DFT results

Compound	Case	Functional	Remark	ε(+5/+1) − E_VBM, a-InGaZnO4 [eV]
an O vacancy with added N near the interface of amorphous SiO2 on amorphous InGaZnO4 (model 2)	2.3 Å into the amorphous InGaZnO4 from interface 1	r2SCAN meta-GGA	one site in one model; the glass itself may hold the carrier; the defect moves or rebonds away from this site; includes a wider rearrangement of the stack; an unsure charge correction; the same calculation in HSE06 missed its lab check	0.93